Computed values

Crystal	Space group	Method	Remark	Bulk modulus [GPa]
ScAgGa	Immm	PBEsol	-	94
CaMgRu2O6	P312	N12	not the ground state	125
TaTi3Co12	Immm	PBEsol	-	215
CoIrCu4In6	C2/m	PET-OMat-S (machine-learned potential)	-	96
Rh6NiPt	Cmmm	PET-OMat-S (machine-learned potential)	-	239
CdHg5Te6	P31m	Stillinger-Weber (force field)	-	42
Na5Li3	Im-3m	r²SCAN	-	9
Hf3Ta4TiSi4	Amm2	MACE-MPA-0 (machine-learned potential)	-	180